A (11-20) slab of InAl$_3$P$_2$As$_2$ (space group R3m, No. 160) (8.0-Å-thick slab) was studied in HSE12+SOC, where its theoretical bandgap energy equals 2.17 eV.
Within DFT-LDA, a (110) slab of Tl$_3$In$_2$I$_5$ (space group C2/m, No. 12) (9.2-Å-thick slab) is found to have a theoretical bandgap energy of 2.10 eV.
The (100) surface of InGaAs2 (space group P-4m2) (6.2 Å film) was studied in r2SCAN meta-GGA, where its theoretical bandgap energy equals 0.48 eV. Measurements on Ga0.5In0.5As (alloy, F-43m) find a band gap of 0.72 eV (polycrystal, 300 K, direct, n = 5e16 to 2.5e18 cm-3, photoconductivity).
Within HSE06 hybrid DFT, a (100) slab of SrLa$_4$Te$_5$ (space group I4/mmm, No. 139) (4.5-Å-thick slab) is found to have a theoretical bandgap energy of 0.00 eV.
Within DFT-LDA, a (11-20) slab of TaCoNiSi$_3$ (space group R3m, No. 160) (3.9-Å-thick slab) is found to have a theoretical bandgap energy of 0.00 eV.
Y$_2$Ga$_3$ScN$_6$ (space group C2, No. 5) was studied in DFT (PBEsol), where its theoretical bandgap energy equals 1.45 eV.
The (100) surface of Pd8SbP2 (space group C2/m) (7.1 Å film) was studied in HSE06 hybrid DFT, where its theoretical bandgap energy equals 0.00 eV.
The (110) surface of CuPtSb (space group F-43m) (6.4 Å film) was studied in HSE06 hybrid DFT, where its theoretical bandgap energy equals 0.00 eV.